First-principles data

A surface Ti atom (bonded to 6 Si, and to O and N of the adsorbate; 0.1 Å above the adsorbate-free surface's top heavy atom) beside intact adsorbed NO on clean C54-TiSi2(001) slab (adsorbate coverage of 0.64 per nm²) was studied in r2SCAN+rVV10 (remark: the thin slab distorts; the surface is metastable, as it has a lower form; at best metastable, as a reacted form is lower), where its distance from Ti to its nearest bonded Si neighbour equals 2.64 angstrom, its largest bonded Ti–Si distance equals 2.84 angstrom, its surface–adsorbate Ti–O bond length equals 1.93 angstrom and its surface–adsorbate Ti–N bond length equals 2.09 angstrom.